GGA-PBEsol gives InGaAl10As12 in Amm2 a bulk modulus K of 71 GPa.